WRuO4 (Cmmm, No. 65), (100) surface plane, film thickness 10.2 Å by PBE => mean distance to the nearest neighbour 1.929 Å, distance between the film's outermost nuclei 9.800 Å, shortest distance between two atoms 1.800 Å
CeFeSi (P4/nmm, No. 129), (100) surface plane, film thickness 6.1 Å by PBE => mean distance to the nearest neighbour 2.448 Å, distance between the film's outermost nuclei 4.427 Å, shortest distance between two atoms 2.312 Å
ε-InSe, freestanding sheet, 2-layer slab by PBE+D3(BJ) => mean distance to the nearest neighbour 2.662 Å, height between the outermost atoms 13.70 Å, mean spacing of the layers 8.322 Å
MgZnSe2 (P3m1), (11-20) surface, 4.1 Å film by PBE => mean distance to the nearest neighbour 2.432 Å, distance between the film's outermost nuclei 2.554 Å, shortest distance between two atoms 2.404 Å
In2GaAs2Sb (P3m1, No. 156), (11-20) surface plane, film thickness 8.8 Å by PBE => mean distance to the nearest neighbour 2.611 Å, distance between the film's outermost nuclei 7.812 Å, shortest distance between two atoms 2.462 Å
CuAl2-type Ta2Ni, (101) surface plane, film thickness 9.4 Å by LDA => mean distance to the nearest neighbour 2.494 Å, distance between the film's outermost nuclei 7.827 Å, shortest distance between two atoms 2.384 Å
Cd5SSe4 (Imm2, No. 44), (100) surface plane, film thickness 8.7 Å by r2SCAN => mean distance to the nearest neighbour 2.562 Å, distance between the film's outermost nuclei 6.930 Å, shortest distance between two atoms 2.477 Å
WGeSi, (001) film, about 12 Å thick ({110} on the underlying tetragonal axes), with Pt for the outermost Ge by PBEsol => mean distance to the nearest neighbour 2.598 Å, height between the outermost atoms 9.638 Å, distance from a replaced site to the nearest atom of the rest of the film 2.669 Å